Simulation summary

LDA gives the (111) surface plane of copper (8.4 Å slab) a surface energy of 1.78 J/m2. Measurements on Cu (fcc, Fm-3m) find a mean surface energy of 1.7 J/m².